First-principles data

[B3LYP-D4/C-PCM] the third transition state in the aqueous cleavage of the Si-O bond of Si(NH2)3-OSiH3 (a cluster model of silicon oxynitride) by H3PO4, 3 further explicit waters, etchant at 1 mol/L, associative path; at this point: Si-O breaks: Si-O distance (bond to the leaving group) = 2.440 Å, magnitude of the imaginary frequency = 89 cm-1
[B3LYP-D4/C-PCM] the second transition state in the aqueous cleavage of the Si-O bond of SiF3-OSiH3 (a cluster model of SiO2) by two HF, 3 further explicit waters, etchant at 1 mol/L, its parts already together, associative path; at this point: Si-F forms and 2 H transfers: Si-O distance (bond to the leaving group) = 1.762 Å, magnitude of the imaginary frequency = 176 cm-1, Si-F distance (forming bond) = 1.985 Å, angle between the forming bond and the bond to the leaving group = 86 degrees
[ωB97X-D3(BJ)] gaseous Si(OMe)(OEt)⁺, doublet, cation of: ethoxo(methoxo)silicon: Si-O distance (center to ligand) = 1.569 Å, O-Si-O angle = 117 degrees
[B3LYP-D4/C-PCM] first TS in the Si-O bond-breaking reaction of OH⁻(aq) with the SiO2 model cluster Si(OSiH3)3-OSiH3, 3 further explicit waters, etchant at 1 mol/L, associative path; at this point: Si-O forms: Si-O distance (bond to the leaving group) = 1.674 Å, magnitude of the imaginary frequency = 157 cm-1, Si-O distance (forming bond) = 2.434 Å, angle between the forming bond and the bond to the leaving group = 177 degrees
[B3LYP-D4/C-PCM] second transition state in the aqueous cleavage of the Si-O bond of Si(OSiH3)2(NH2)-OSiH3 (a cluster model of silicon oxynitride) by OH⁻, 3 further explicit waters, etchant at 1 mol/L, associative path; at this point: Si-O breaks: Si-O distance (bond to the leaving group) = 2.442 Å, magnitude of the imaginary frequency = 134 cm-1
[B3LYP-D4/C-PCM] intermediate in the aqueous cleavage of the Si-O bond of Si(OH)3-OZr(OH)3 (a cluster model of a silicate of Zr) by HF, 3 further explicit waters, etchant at 1 mol/L, associative path; at this point: adduct: Si-O distance (bond to the leaving group) = 1.826 Å, Si-F distance (new bond) = 1.713 Å, angle between the new bond and the bond to the leaving group = 177 degrees
[B3LYP-D4/C-PCM] 2nd TS of Si-O scission in SiO2 wet etching (etchant HF, water solvent, cluster model SiF3-OSi(OH)F2), 3 further explicit waters, etchant at 1 mol/L, associative path; at this point: Si-O forms: Si-O distance (bond to the leaving group) = 1.696 Å, magnitude of the imaginary frequency = 66 cm-1, Si-O distance (forming bond) = 2.793 Å, angle between the forming bond and the bond to the leaving group = 76 degrees
[B3LYP-D4/C-PCM] the second transition state in the aqueous cleavage of the Si-O bond of SiF2-O in the ring SiF2O(SiH2O)2 (a cluster model of strained SiO2) by HF, 3 further explicit waters, etchant at 1 mol/L, associative path; at this point: Si-O breaks and H transfer: Si-O distance (bond to the leaving group) = 2.190 Å, magnitude of the imaginary frequency = 163 cm-1
[ωB97X-D3(BJ)] reactant complex of the gas-phase reaction CH3C(O)OH + Si(OH)(OSiH3)3 → H2O + Si(OSiH3)3(OC(O)(CH3)), singlet; second reactant: a molecular model of a lone silanol; surface modeled: silica: Si-O distance (bond that the reaction forms) = 3.08 Å, Si-O Mayer bond order (bond that the reaction forms) = 0.04
[B3LYP-D4/C-PCM] second transition state in the aqueous cleavage of the Si-O bond of Si(OSiH3)F2-OSiH3 (a cluster model of SiO2) by HF with HCl, 3 further explicit waters, etchant at 1 mol/L, its parts already together, associative path; at this point: H transfer: Si-O distance (bond to the leaving group) = 1.804 Å, magnitude of the imaginary frequency = 445 cm-1
[B3LYP-D4/C-PCM] the third transition state in the aqueous cleavage of the Si-O bond of Si(OH)3-OB(OH)2 (a cluster model of borosilicate glass) by water (helped by H3PO4), 3 further explicit waters, etchant at 1 mol/L, associative path; at this point: Si-O breaks and H transfer: Si-O distance (bond to the leaving group) = 1.919 Å, magnitude of the imaginary frequency = 538 cm-1
[B3LYP-D4/C-PCM] second transition state in the aqueous cleavage of the Si-O bond of Si(NH2)(OH)2-OSiH3 (a cluster model of silicon oxynitride) by HF2⁻, 3 further explicit waters, etchant at 1 mol/L, associative path; at this point: Si-F forms: Si-O distance (bond to the leaving group) = 1.704 Å, magnitude of the imaginary frequency = 81 cm-1, Si-F distance (forming bond) = 2.704 Å, angle between the forming bond and the bond to the leaving group = 79 degrees
[B3LYP-D4/C-PCM] the second transition state in the aqueous cleavage of the Si-O bond of SiH2(OSiH3)-OSiH3 (a cluster model of hydrogen silsesquioxane) by HF2⁻, 3 further explicit waters, etchant at 1 mol/L, associative path; at this point: Si-O breaks and H transfer: Si-O distance (bond to the leaving group) = 1.959 Å, magnitude of the imaginary frequency = 101 cm-1
[B3LYP-D4/C-PCM] the first transition state in the aqueous cleavage of the Si-O bond of Si(OSiH3)2F-OSiH3 (a cluster model of SiO2) by OH⁻ with N(CH3)4⁺, 3 further explicit waters, etchant at 1 mol/L, its parts already together, associative path; at this point: Si-O forms: Si-O distance (bond to the leaving group) = 1.601 Å, magnitude of the imaginary frequency = 82 cm-1, Si-O distance (forming bond) = 3.518 Å, angle between the forming bond and the bond to the leaving group = 72 degrees
[B3LYP-D4/C-PCM] the first transition state in the aqueous cleavage of the Si-O bond of Si(OH)3-OSiH3 (a cluster model of SiO2) by water, 2 further explicit waters, in pure water, associative path; at this point: Si-O forms: Si-O distance (bond to the leaving group) = 1.676 Å, magnitude of the imaginary frequency = 104 cm-1, Si-O distance (forming bond) = 2.220 Å, angle between the forming bond and the bond to the leaving group = 178 degrees
[B3LYP-D4/C-PCM] first intermediate in the aqueous cleavage of the Si-O bond of Si(OSi(OH)3)2F-OSi(OH)3 (a cluster model of SiO2) by water, 3 further explicit waters, in pure water, associative path; at this point: adduct: Si-O distance (bond to the leaving group) = 1.685 Å